Calculated properties

compound; symmetry; theory; E_mix (ref. Ga₂BP₂As and Ga₂BP₂Sb, both I4̄m2) [meV/atom]
Ga₄B₂P₄SbAs; C222, #21; PBEsol; 6.324